According to r2SCAN+rVV10, the reaction MoO2Cl2 → MoO2Cl* + Cl* at a full inhibitor layer of pivalic acid (bound by tBuCOOH → C5H9O* + O* + ½ H2; 2.6 per nm²), less one molecule per cell, on clean (110) surface of molybdenum (1.54 nm² cell) (remark: not checked against measurements) has an adsorbed-product state energy with respect to the isolated reactants of -4.90 eV. At the PBE0-D3(BJ) level, the gas-phase reaction SnCl(NH2)3 → SnCl(NH2)2 + NH2 (remark: not checked against measurements) shows a DH_298 (bond dissociation enthalpy) of 290.6 kJ mol⁻¹ and a reaction entropy ΔS$_{r}$ (298 K, 1 bar) of 173 J/(mol K). According to PBE0-D3(BJ)//ωB97X-D3(BJ), the gas-phase dissociative ionization e⁻ + AlMe2(OAc) → AlMe(OAc)⁺ + CH3 + 2 e⁻ (remark: not checked against measurements) has a thermodynamic threshold (T = 0 K) of 9.58 eV. According to r2SCAN on HSE06 geometries, a H–H defect pair (H$_{i}$–H$_{i}$) in m-zirconium oxide (charge +1, spin 1/2, about C1 symmetry) (remark: this charge is never the stable one) has a total hydrogen spin population of 0.01 electrons, a total oxygen spin population of 0.29 electrons and a total zirconium spin population of 0.70 electrons.